First-principles data

Mo(100) [Im-3m]/MgO(100) [Fm-3m] interface / r²SCAN+rVV10 (remark: this method failed a lab check: work of separation) / work of separation: 0.992 J/m²
Ag on AlAs(001) / r2SCAN / interface energy: 1.10 J/m²